DFT results

- Ni-for-W substitution at the (114)[1-10] symmetric tilt grain boundary in WSi2 with the C11b structure, solute coverage of one atom per 0.82 nm²: r²SCAN (remark: not checked against measurements) Δ(2γ_int) per solute atom in the Rice-Wang model, solute at its most stable site on either fracture surface (negative = embrittling) -0.60 eV, solute-induced change in work of separation, with the solute at its most stable site on either fracture surface -0.12 J/m2, E_seg^FS (substitutional in bulk WSi2 → lowest-energy site on either fracture surface, negative = bound) -2.55 eV
- substitutional Mg at the Co site of the coincident-site heterointerface between Si-terminated CoSi2(111) and a two-layer graphene stack, one solute in every 1.10 nm², 3:7 surface cells coincident, 10.9° twist, graphene lattice strained by 0.1% and 0.1%: r2SCAN+rVV10 (remark: the same calculation in r2SCAN missed its lab check; an idealized interface, with no sites tried inside the graphene) change in Griffith work of interfacial separation per solute atom (Rice-Wang, negative if embrittling), solute on the CoSi2 fracture surface 0.21 eV, ΔW_sep (solute on the CoSi2 fracture surface) 0.03 J/m2
- Fe at the Σ3 (112)[1-10] symmetric tilt grain boundary of bcc Mo, solute coverage of one atom per 0.73 nm²: PBEsol (remark: only its sign in r2SCAN was checked against measurements) Δ(2γ_int) per solute atom in the Rice-Wang model, solute at its most stable site on either fracture surface (negative = embrittling) -0.32 eV
- aluminum substituted for silicon at the coincidence interface between silicon-terminated CoSi2(111) and nitrogen-terminated WC-structured TaN(0001), interfacial solute density of one atom per 0.86 nm², 7:12 surface cells in coincidence at 10.9°, TaN side strained by -2.2% and -2.2%: RPBE (remark: the same calculation in r2SCAN missed its lab check; an idealized interface, with no sites tried inside the TaN; a lower structure may exist; the clean interface may be only metastable; the conductor would break within itself first; the fracture surfaces are metastable) change in Griffith work of interfacial separation per solute atom (Rice-Wang, negative if embrittling), solute on the CoSi2 fracture surface 0.77 eV
- Cl at the coincidence interface of Cu(111) with two sheets of 2H-MoS2, interfacial solute density of one atom per 1.04 nm², 19:12 surface cells in coincidence at 6.6°, MoS2 side strained by -0.2% and -0.2%: rev-vdW-DF2 (remark: the same calculation in r2SCAN missed its lab check; an idealized interface, with no sites tried inside the MoS2; includes a transfer of charge that parted faces wouldn't have) change in Griffith work of interfacial separation per solute atom (Rice-Wang, negative if embrittling), solute on the MoS2 fracture surface 0.32 eV
- Bi at the coincidence interface of Cu(111) with Si-terminated 3C-SiC(111), one solute atom per 0.72 nm², matched at 13:9 surface cells, rotated by 13.9°, SiC strained by -1.4% and -1.4%: r²SCAN (remark: this method missed its lab check; an idealized interface, with no sites tried inside the SiC; the conductor would break within itself first; includes a transfer of charge that parted faces wouldn't have) change in Griffith work of interfacial separation per solute atom (Rice-Wang, negative if embrittling), solute on the SiC fracture surface -3.46 eV, ΔW_sep (solute on the SiC fracture surface) -0.77 J/m2
- Mn substituting for Al at the coincidence interface of RuAl(110) with N-terminated TiN(111), one solute atom per 1.64 nm², matched at 13:21 surface cells, rotated by 11.3°, TiN strained by 1.7% and -1.2%: PBEsol (remark: the same calculation in r2SCAN missed its lab check; an idealized interface, with no sites tried inside the TiN) change in Griffith work of interfacial separation per solute atom (Rice-Wang, negative if embrittling), solute on the RuAl fracture surface -0.11 eV
- copper substituting for nickel at the coincidence interface of NiAl(110) with body-centered cubic tantalum (110), solute coverage 1 atom per 0.70 nm², 2:3 coincidence cell, 0° rotation, Ta strained 0.1% and 0.1%: RPBE (remark: the same calculation in r2SCAN missed its lab check; an idealized interface, with no sites tried inside the Ta; the conductor would break within itself first) Rice-Wang change in work of separation per solute atom, solute on the Ta fracture surface (negative if embrittling) 0.26 eV
- Ta substituting for Si at the (211) twin boundary in C11b MoSi2, one solute atom per 0.85 nm²: PBEsol (remark: not checked against measurements) change in ideal work of separation per segregant atom, Rice-Wang thermodynamic model, segregant remaining at its as-fractured site (negative if embrittling) 1.28 eV
- S impurity at the Σ9 (114)[1-10] symmetric tilt grain boundary in body-centered cubic W, solute coverage of one atom per 0.85 nm²: PBEsol (remark: only its sign in r2SCAN was checked against measurements) Δ(2γ_int) per solute atom in the Rice-Wang model, solute at its most stable site on either fracture surface (negative = embrittling) -2.30 eV
- W at the Σ13 (431) symmetric tilt grain boundary about [-111] in fcc Cu, solute coverage of one atom per 0.98 nm²: RPBE (remark: only its sign in r2SCAN was checked against measurements) change in ideal work of separation per segregant atom, Rice-Wang thermodynamic model, segregant remaining at its as-fractured site (negative if embrittling) 0.88 eV
- Cl at the (21-31) twin boundary in hcp Ru, one solute atom per 0.93 nm²: PBEsol (remark: only its sign in r2SCAN was checked against measurements) change in ideal work of separation per segregant atom, Rice-Wang thermodynamic model, segregant remaining at its as-fractured site (negative if embrittling) -3.60 eV
- Ge-segregated Mo(110)/Ru(0001) coincidence interface, solute coverage 1 atom per 1.05 nm², 15:16 coincidence cell, 24.7° rotation, Ru strained 3% and 0.9%: r²SCAN (remark: this method missed its lab check; an idealized interface, with no sites tried inside the Ru) Rice-Wang change in work of separation per solute atom, solute on the Mo fracture surface (negative if embrittling) -1.06 eV, change in ideal work of separation per area, solute remaining on the Mo surface -0.16 J/m2
- substitutional Co at the Al site of the Σ5 (210)[001] symmetric tilt grain boundary in CsCl-type NiAl, solute coverage of one atom per 0.73 nm²: RPBE (remark: not checked against measurements) change in ideal work of separation per segregant atom, Rice-Wang thermodynamic model, segregant remaining at its as-fractured site (negative if embrittling) 0.59 eV
- W at the Cu/TaN coincidence phase boundary, (111) plane of Cu against the Ta-terminated (0001) plane of WC-type TaN, interfacial solute density of one atom per 0.66 nm², 4:3 surface cells in coincidence at 30°, TaN side strained by -0.6% and -0.6%: RPBE (remark: the same calculation in r2SCAN missed its lab check; an idealized interface, with no sites tried inside the TaN; the conductor would break within itself first) Rice-Wang change in work of separation per solute atom, solute on the Cu fracture surface (negative if embrittling) 1.11 eV
- interstitial F at the (10-12) twin boundary in TaN with the WC structure, solute coverage of one atom per 0.69 nm²: RPBE (remark: not checked against measurements) Δ(2γ_int) per solute atom in the Rice-Wang model, solute at its most stable site on either fracture surface (negative = embrittling) -3.55 eV